{"compound": "SnGe2Sb6Te12", "system": "nanosheet", "method": "PBE", "calculated band gap [eV]": 0.66}